Simulation summary

At the PET-OMAD-S (machine-learned potential) level, In1 Si1 Y2 [No. 38] shows a softest optical mode frequency at q = 0 (negative if unstable) of 102.3 cm-1.
According to MACE-MPA-0 (machine-learned potential), Ba2 Cu1 Mg1 [No. 160] has a softest optical mode frequency at q = 0 (negative if unstable) of 50.32 cm-1.
According to DFT (r2SCAN), ordered Ge0.2Si0.8 [No. 119] (1.5 GPa) has a softest optical mode frequency at q = 0 (negative if unstable) of 88.94 cm-1.
According to DFT (r2SCAN), FeNi2S4 [C2/m] (remark: doubtful) has a softest optical mode frequency at q = 0 (negative if unstable) of 94.03 cm-1.
According to DFT (PBEsol), ordered Mg0.25Zn0.75S0.5Te0.5 [No. 5] has a softest optical mode frequency at q = 0 (negative if unstable) of 63.96 cm-1.
According to DFT (PBEsol), Cu6InGa [P-6m2] has a softest optical mode frequency at q = 0 (negative if unstable) of 92.86 cm-1, an ab-plane electron-phonon resistivity at 300 K of 6.202 μΩ cm, a c-axis electron-phonon resistivity at 300 K of 4.470 μΩ cm, an electron-phonon coupling constant λ of 0.303 and a mean free path of electrons at 300 K of 15.39 nm.
At the DFT (LDA) level, hexagonal palladium monotelluride (biaxially strained by +1% in the (0001) plane) shows a softest optical mode frequency at q = 0 (negative if unstable) of 66.80 cm-1.
According to DFT (PBEsol), Hg7 Se1 Te6 [No. 160] (remark: metallic, and in good metals electrons carry most of the heat; the lattice part leaves out scattering by electrons, so may be too high) has a softest optical mode frequency at q = 0 (negative if unstable) of 13.11 cm-1, an average lattice thermal conductivity at 300 K of 1.313 W/mK, a κL perpendicular to c at 300 K of 1.241 W/mK, a lattice thermal conductivity κL along c at 300 K of 1.458 W/mK and an orientation-averaged phonon thermal conductivity at 300 K for isotopically pure material of 1.316 W/mK.
According to DFT (PBEsol), Ag3 O4 Sb1 [No. 218] (uniaxially strained by -2% along [110]) has a softest optical mode frequency at q = 0 (negative if unstable) of -31.08 cm-1.
At the DFT (r2SCAN) level, Ba4 O12 Pb1 Zr3 [No. 229] (uniaxially strained by +0.8% along [111]) shows a softest optical mode frequency at q = 0 (negative if unstable) of 52.70 cm-1.
At the rVV10 level, Ge1 In1 S3 [No. 12] (biaxially strained by -1% in the (001) plane) shows a softest optical mode frequency at q = 0 (negative if unstable) of 28.49 cm-1.
At the DFT (r2SCAN) level, ordered MgS0.8Te0.2 [No. 119] (biaxially strained by +1% in the (001) plane) shows a softest optical mode frequency at q = 0 (negative if unstable) of 55.75 cm-1, a mean electronic dielectric constant ε∞ of 4.087, a long-wavelength index of refraction (isotropic average) of 2.022 and a refractive index difference ne − no of -0.005.